OH-terminated amorphous SiO2 (4.1 OH nm⁻²), trimethylgallium adsorbed, 1.45 nm² cell, gas at 10 Pa / transition-state theory on r2SCAN+rVV10 (remark: not checked against measurements; one patch of a glass that a learned potential made; the slab has a lower form) / log10 of the equilibrium fractional coverage of the molecular (non-dissociated) precursor state at 250 °C, ignoring its reactions: -7.0